DFT results

Formula; Case; Functional; Remark; A_iso(¹³⁹La) [MHz]; Anisotropic ¹³⁹La hyperfine coupling constant b (A∥ = a + 2b) [MHz]
hexagonal lanthanum oxide; La monovacancy adjacent to Si at the La position, charge -1, spin 1/2, about C1 symmetry, nucleus: La with 7 O at 2.37 to 3.04 Å, 3.04 Å from the atom with the most spin; DD-PBE0 on HSE06 geometries; "this charge is never the stable one; the isotropic part lacks core polarization"; -0.54; 1.65